DFT results

According to r²SCAN, cubic AcAlO₃ (Pm-3m, cubic) has a formation energy from the elements of -3.60 eV atom⁻¹. At the r²SCAN level, cubic Rb₆Mo₂O₉ (Fm-3m, cubic) shows a formation energy from the elements of -2.06 eV atom⁻¹. At the r²SCAN level, triclinic Ba₅Hf₂S₁₁ (P-1, triclinic) shows a formation energy from the elements of -1.98 eV atom⁻¹. According to r2SCAN+D4, monoclinic LiBiO₂(OH)₂ (P2₁/c, monoclinic) has a formation energy from the elements of -1.27 eV atom⁻¹. According to r²SCAN, hexagonal WSi₂N₄ (P-6m2, hexagonal) has a formation energy from the elements of -1.11 eV atom⁻¹. According to r2SCAN+rVV10, orthorhombic BaHf₂SnSe₂S₄ (Pmn2₁, orthorhombic) has a formation energy from the elements of -1.65 eV atom⁻¹. According to r²SCAN, Ti3MoN4 (I4/mmm) has a formation energy from the elements of -1.51 eV atom⁻¹. At the r2SCAN+U level, monoclinic MnTi₂₃O₄₈ (Cm, monoclinic) shows a formation energy from the elements of -3.23 eV atom⁻¹. At the r2SCAN+rVV10 level, monoclinic LiInHfZrS₆ (C2/c, monoclinic) shows a formation energy from the elements of -1.49 eV atom⁻¹. At the r²SCAN level, SrGe4O9 (P321) shows a formation energy from the elements of -2.08 eV atom⁻¹. According to r²SCAN, rhombohedral Ti₅Re₂₁Si₃ (R3m, rhombohedral) has a formation energy from the elements of -0.32 eV atom⁻¹. According to r²SCAN, orthorhombic NaVO₃ (Pbcn, orthorhombic) has a formation energy from the elements of -2.50 eV atom⁻¹. In experiments on NaVO3 (C2/c), the formation enthalpy is -1151 kJ/mol (298 K).